DFT results

We ran DFT-PBEsol on WVTiC3 (space group P-6) and found that its single-crystal elastic constant C13 is 159.1 GPa, its single-crystal elastic constant C33 is 744.3 GPa, its single-crystal elastic constant C44 is 94.74 GPa, its maximum atom-resolved spin moment is 0.062 μ_B, its ν$_H$ is 0.305 and its speed of sound (longitudinal, polycrystalline) is 7.292 km s⁻¹.
We ran rVV10 on HfSn$_2$S$_6$ (space group R-3) and found that its single-crystal elastic constant C13 is 14.41 GPa, its single-crystal elastic constant C33 is 33.36 GPa, its single-crystal elastic constant C44 is 8.88 GPa and its ν$_H$ is 0.272.
We ran rVV10 on Pb$_3$Bi$_2$Te$_6$ (space group R-3m) and found that its single-crystal elastic constant C13 is 27.49 GPa, its single-crystal elastic constant C33 is 49.62 GPa, its single-crystal elastic constant C44 is 32.03 GPa and its ν$_H$ is 0.256.
When ScAuAg (space group I4mm) is calculated with DFT-PBEsol, the single-crystal elastic constant C13 is 86.23 GPa, the single-crystal elastic constant C33 is 219.8 GPa, the single-crystal elastic constant C44 is 59.50 GPa, the intraband plasma frequency ω$_p$ (isotropic average) is 4.431 eV, the unscreened plasma energy in the basal plane is 4.612 eV and the intraband plasma frequency ω$_p$ (E ∥ c) is 4.043 eV.
When ZrRhPdAl (space group I-4m2) is calculated with DFT-PBEsol, the single-crystal elastic constant C13 is 163.4 GPa, the single-crystal elastic constant C33 is 243.3 GPa, the single-crystal elastic constant C44 is 62.39 GPa, the intraband plasma frequency ω$_p$ (isotropic average) is 2.046 eV, the unscreened plasma energy in the basal plane is 1.821 eV and the intraband plasma frequency ω$_p$ (E ∥ c) is 2.435 eV.
When MgYSn2 (space group P4/mmm) is calculated with DFT-PBEsol, the single-crystal elastic constant C13 is 44.14 GPa, the single-crystal elastic constant C33 is 110.7 GPa, the single-crystal elastic constant C44 is 29.33 GPa, the ν$_H$ is 0.312, the speed of sound (longitudinal, polycrystalline) is 3.983 km s⁻¹ and the transverse elastic wave velocity in the polycrystal is 2.083 km s⁻¹.
When Ag$_2$CuAl (space group P4mm) is calculated with DFT-PBEsol, the single-crystal elastic constant C13 is 118.6 GPa, the single-crystal elastic constant C33 is 135.9 GPa, the single-crystal elastic constant C44 is 75.22 GPa, the intraband plasma frequency ω$_p$ (isotropic average) is 7.751 eV, the unscreened plasma energy in the basal plane is 7.928 eV and the intraband plasma frequency ω$_p$ (E ∥ c) is 7.384 eV.
When stannite Ag2ZnGeS4 is calculated with DFT-PBEsol, the single-crystal elastic constant C13 is 62.77 GPa, the single-crystal elastic constant C33 is 101.9 GPa, the single-crystal elastic constant C44 is 29.25 GPa, the ν$_H$ is 0.359, the speed of sound (longitudinal, polycrystalline) is 4.549 km s⁻¹ and the transverse elastic wave velocity in the polycrystal is 2.133 km s⁻¹.
We ran DFT-PBEsol on TiIrRhPb (space group I-4m2) and found that its single-crystal elastic constant C13 is 157.8 GPa, its single-crystal elastic constant C33 is 335.8 GPa, its single-crystal elastic constant C44 is 72.21 GPa, its ν$_H$ is 0.340, its speed of sound (longitudinal, polycrystalline) is 4.613 km s⁻¹ and its transverse elastic wave velocity in the polycrystal is 2.273 km s⁻¹.
When ordered Sr$_{0.5}$Ca$_{0.5}$O (space group R-3m) is calculated with AM05, the single-crystal elastic constant C13 is 55.74 GPa, the single-crystal elastic constant C33 is 193.3 GPa, the single-crystal elastic constant C44 is 70.16 GPa, the ν$_H$ is 0.225, the speed of sound (longitudinal, polycrystalline) is 6.657 km s⁻¹ and the transverse elastic wave velocity in the polycrystal is 3.967 km s⁻¹.
We ran DFT-PBEsol on Al$_3$P$_2$N (space group I-4m2) and found that its single-crystal elastic constant C13 is 85.77 GPa, its single-crystal elastic constant C33 is 128.4 GPa, its single-crystal elastic constant C44 is 65.41 GPa, its ν$_H$ is 0.287, its estimated Vickers hardness (empirical correlation) is 8.145 GPa and its speed of sound (longitudinal, polycrystalline) is 8.271 km s⁻¹.
When TaRhNiAu (space group I-4m2) is calculated with DFT-PBEsol, the single-crystal elastic constant C13 is 198.9 GPa, the single-crystal elastic constant C33 is 354.8 GPa, the single-crystal elastic constant C44 is 121.6 GPa, the ν$_H$ is 0.327, the speed of sound (longitudinal, polycrystalline) is 4.929 km s⁻¹ and the transverse elastic wave velocity in the polycrystal is 2.502 km s⁻¹.
We ran DFT-PBEsol on YSc$_2$Ga$_2$N$_5$ (space group R-3m) and found that its single-crystal elastic constant C13 is 102.2 GPa, its single-crystal elastic constant C33 is 395.4 GPa, its single-crystal elastic constant C44 is 78.96 GPa, its ν$_H$ is 0.311, its speed of sound (longitudinal, polycrystalline) is 7.429 km s⁻¹ and its transverse elastic wave velocity in the polycrystal is 3.893 km s⁻¹.
When MgSnSb$_2$ (space group I-42d) is calculated with DFT-PBEsol, the single-crystal elastic constant C13 is 32.61 GPa, the single-crystal elastic constant C33 is 52.98 GPa, the single-crystal elastic constant C44 is 21.77 GPa, the ν$_H$ is 0.323, the speed of sound (longitudinal, polycrystalline) is 3.599 km s⁻¹ and the transverse elastic wave velocity in the polycrystal is 1.839 km s⁻¹.
We ran DFT-PBEsol on CaY$_2$GeO$_6$ (space group R-3) and found that its single-crystal elastic constant C13 is 43.80 GPa, its single-crystal elastic constant C33 is 191.9 GPa, its single-crystal elastic constant C44 is 49.82 GPa, its ν$_H$ is 0.273, its speed of sound (longitudinal, polycrystalline) is 6.318 km s⁻¹ and its transverse elastic wave velocity in the polycrystal is 3.532 km s⁻¹.
We ran DFT-PBEsol on YScCu$_2$O$_2$Se$_2$ (space group P4mm) and found that its single-crystal elastic constant C13 is 62.12 GPa, its single-crystal elastic constant C33 is 123.2 GPa, its single-crystal elastic constant C44 is 7.39 GPa and its ν$_H$ is 0.378.
When Cu$_3$Ag (space group P-6m2) is calculated with WC, the single-crystal elastic constant C13 is 89.24 GPa, the single-crystal elastic constant C33 is 248.5 GPa, the single-crystal elastic constant C44 is 36.86 GPa, the ν$_H$ is 0.360, the speed of sound (longitudinal, polycrystalline) is 4.644 km s⁻¹ and the transverse elastic wave velocity in the polycrystal is 2.170 km s⁻¹.
When InGaAl3N5 (space group R3m, rhombohedral) is calculated with DFT-PBEsol, the single-crystal elastic constant C13 is 87.63 GPa, the single-crystal elastic constant C33 is 396.7 GPa, the single-crystal elastic constant C44 is 76.67 GPa, the ν$_H$ is 0.279, the estimated Vickers hardness (empirical correlation) is 14.13 GPa and the speed of sound (longitudinal, polycrystalline) is 7.975 km s⁻¹.
We ran DFT-PBEsol on BeMg$_4$S$_5$ (space group I-4m2) and found that its single-crystal elastic constant C13 is 54.78 GPa, its single-crystal elastic constant C33 is 92.27 GPa, its single-crystal elastic constant C44 is 27.78 GPa, its ν$_H$ is 0.346, its speed of sound (longitudinal, polycrystalline) is 6.582 km s⁻¹ and its transverse elastic wave velocity in the polycrystal is 3.194 km s⁻¹.
We ran DFT-PBEsol on LaZnPO (space group R-3m) and found that its single-crystal elastic constant C13 is 55.26 GPa, its single-crystal elastic constant C33 is 176.3 GPa, its single-crystal elastic constant C44 is 45.75 GPa, its ν$_H$ is 0.277, its speed of sound (longitudinal, polycrystalline) is 5.436 km s⁻¹ and its transverse elastic wave velocity in the polycrystal is 3.021 km s⁻¹.
We ran DFT-PBEsol on Ni2CuAl (space group I-4m2) and found that its single-crystal elastic constant C13 is 161.7 GPa, its single-crystal elastic constant C33 is 233.4 GPa, its single-crystal elastic constant C44 is 110.5 GPa, its intraband plasma frequency ω$_p$ (isotropic average) is 5.456 eV, its unscreened plasma energy in the basal plane is 4.726 eV and its intraband plasma frequency ω$_p$ (E ∥ c) is 6.680 eV.
We ran DFT (LDA) on Pb$_3$Bi$_2$S$_6$ (space group R-3m) and found that its single-crystal elastic constant C13 is 35.99 GPa, its single-crystal elastic constant C33 is 67.19 GPa, its single-crystal elastic constant C44 is 41.85 GPa and its ν$_H$ is 0.248.
We ran DFT-PBEsol on InAl3P3Sb (space group P3m1) and found that its single-crystal elastic constant C13 is 37.76 GPa, its single-crystal elastic constant C33 is 144.2 GPa, its single-crystal elastic constant C44 is 28.06 GPa, its ν$_H$ is 0.286, its estimated Vickers hardness (empirical correlation) is 5.306 GPa and its speed of sound (longitudinal, polycrystalline) is 5.710 km s⁻¹.
We ran DFT-HSE06 on BaPt$_2$In (space group R-3m) and found that its single-crystal elastic constant C13 is 23.79 GPa, its single-crystal elastic constant C33 is 85.97 GPa, its single-crystal elastic constant C44 is 15.28 GPa, its ν$_H$ is 0.316, its speed of sound (longitudinal, polycrystalline) is 3.059 km s⁻¹ and its transverse elastic wave velocity in the polycrystal is 1.588 km s⁻¹.